With r2SCAN with HSE06 band edges, we obtain for a Li-for-Sr substitution in tetragonal strontium rhodium tantalum oxide (Sr2RhTaO6) (No. 87) (in the growth that favours it most) (remark: further charges may be stable) an E_f(q = -1, E_F = E_VBM) of 2.19 eV.

With r2SCAN with HSE06 band edges, we obtain for Si on B's site in Cu2InBSe4 (I-4) (in the growth that favours it most) an E_f(q = +1, E_F = E_VBM) of -0.12 eV, an E_f(q = 0, E_F = E_VBM) of 1.59 eV and an E_f(q = -1, E_F = E_VBM) of 3.40 eV.